Computed values

* NbO$_{4}$Y (space group Cmmm, orthorhombic): DFT (LDA) (remark: doubtful: it includes the strain energy of another functional's geometry) E$_{form}$ -3.4 eV per atom
* Hg6SSe5 (space group R3): SevenNet-l3i5 (machine-learned potential) E$_{form}$ -0.2 eV per atom